First-principles data

Crystal & System & Theory & Remark & Result \\
\hline
N on O's site in amorphous InGaZnO4 of low density (4.75 g/cm³) & at an O site originally bonded to Ga at 1.81 Å, In at 2.05 Å, In at 2.21 Å, Fermi level at the conduction band minimum, against ½N2 and ½O2 & HSE06 (relaxed in HSE06) & a learned potential made the glass; not checked against measurements, and a related check on crystals missed; one site in one model; may include the glass's own relaxation & charged-state formation energy (q = +1) 6.13 eV; charged-state formation energy (q = 0) 4.50 eV; charged-state formation energy (q = -1) 3.58 eV \\
SiHCl$_{2}$ adsorbate on Mo(110) & - & optB88-vdW//rev-vdW-DF2 & the same calculation in rev-vdW-DF2 missed its lab check; some starts fell apart, so it may be short-lived & formation energy E$_{f}$ with respect to gaseous HCl, SiH$_{4}$ and H$_{2}$ -3.71 eV \\
RuF* on I-precovered Ru(0001), 5.9 I nm⁻² & 1.02 nm² cell & optB88-vdW//rev-vdW-DF2 & the same calculation in rev-vdW-DF2 missed its lab check on clean surfaces & ΔE$_{f}$ (vs. Ru(s), HF(g), H$_{2}$(g)) 0.91 eV; change in adsorption energy relative to the clean surface (positive = weaker binding) 0.79 eV \\